DFT results

LDA (VWN) run on B2 IrAl (remark: doubtful) finished: mean Fermi velocity = 3.563 10⁵ m/s
LAK run on CaCuOS [Pmmm] finished: mean Fermi velocity = 6.926 10⁵ m/s
LDA run on AgIn [P3m1, No. 156], uniaxial strain ε = +1.6% along [0001] finished: mean Fermi velocity = 9.157 10⁵ m/s
WC run on TiLi [P4/nmm, No. 129] (remark: doubtful) finished: mean Fermi velocity = 2.489 10⁵ m/s
LDA run on CsCl-type AgGd finished: mean Fermi velocity = 3.530 10⁵ m/s, largest spin moment on one atom = 6.777 μB
PBE run on ZrN [P6_3/mmc, No. 194], relaxed from P-3m1 (remark: doubtful) finished: mean Fermi velocity = 4.635 10⁵ m/s
SCAN run on B2 SnSb (remark: doubtful) finished: mean Fermi velocity = 12.69 10⁵ m/s
PW91 run on PbSnBi2 [P3m1, No. 156], (0001) biaxial strain, ε = -0.75% (remark: doubtful) finished: mean Fermi velocity = 5.808 10⁵ m/s
PW91 run on ZrNbN2 [P4/mmm, No. 123] (remark: doubtful) finished: mean Fermi velocity = 8.127 10⁵ m/s
PBEsol run on VTaSi2 [Cmmm], on the lattice of HfTaSi2 finished: mean Fermi velocity = 4.547 10⁵ m/s
r2SCAN run on WP [P6_3mc, No. 186] (remark: doubtful) finished: mean Fermi velocity = 4.632 10⁵ m/s
PBE run on Mo2GeC [P3m1, No. 156] finished: mean Fermi velocity = 2.349 10⁵ m/s
PW91 run on KLaH2 [P-3m1, No. 164] finished: mean Fermi velocity = 2.809 10⁵ m/s
r²SCAN+rVV10 run on Pb2Al [I4/mmm, No. 139] (remark: doubtful) finished: mean Fermi velocity = 9.727 10⁵ m/s
PBEsol run on Ag2Hg [P6/mmm] (remark: doubtful) finished: mean Fermi velocity = 10.55 10⁵ m/s
WC run on Ag3In [P-3m1, No. 164], (0001) biaxial strain, ε = -1.2% (remark: doubtful) finished: mean Fermi velocity = 11.98 10⁵ m/s
r2SCAN run on EuGe2-type CaSi2 [P-3m1] (remark: doubtful) finished: mean Fermi velocity = 6.493 10⁵ m/s
PW91 run on cubic ReO3, (110) biaxial strain, ε = +1.5% finished: mean Fermi velocity = 8.396 10⁵ m/s
PBEsol run on CsCl-type CdAg, fixed MgAg cell (remark: doubtful) finished: mean Fermi velocity = 14.71 10⁵ m/s
LDA run on rock-salt CdTe, (001) biaxial strain, ε = +0.5% finished: mean Fermi velocity = 5.608 10⁵ m/s
PBEsol+D3(BJ) run on ordered In0.5Ga0.5Se [P4/mmm, No. 123] (remark: doubtful) finished: mean Fermi velocity = 8.453 10⁵ m/s
PBEsol run on AgCo [R-3m] (remark: doubtful) finished: mean Fermi velocity = 3.338 10⁵ m/s
r2SCAN run on hcp Mg [P63/mmc] (remark: doubtful) finished: mean Fermi velocity = 9.245 10⁵ m/s
LAK run on CoNiGeSi [Pmm2, No. 25] finished: mean Fermi velocity = 3.127 10⁵ m/s